First-principles data

- AlN, Au_Al center, charge +1, spin 3/2, about C3v symmetry, nucleus: Al with 4 N at 1.87 to 1.91 Å, 3.15 Å from the atom with the most spin, mean of 3 alike: PBEsol on HSE06 geometries (remark: the isotropic part lacks core polarization) ²⁷Al isotropic hyperfine coupling constant -1.84 MHz, ²⁷Al dipolar hyperfine coupling b (A_∥ = a_iso + 2b) 0.57 MHz
- alpha-Al2O3 [R-3c, rhombohedral], O_i–Ga_Al pair, charge -1, spin 1/2, about C1 symmetry, nucleus: Al with 6 O at 1.84 to 2.04 Å, 2.73 Å from the atom with the most spin: PBEsol on HSE06 geometries (remark: this charge is never the stable one; the isotropic part lacks core polarization) ²⁷Al isotropic hyperfine coupling constant -11.6 MHz, ²⁷Al dipolar hyperfine coupling b (A_∥ = a_iso + 2b) 0.70 MHz